Compound & Space group & Theory & Remark & Highest phonon wavenumber at q = 0 (without LO–TO splitting) [cm⁻¹] \\
\hline
orthorhombic CdPb4SeTe4 & No. 44 & SG4 & without LO-TO splitting & 153 \\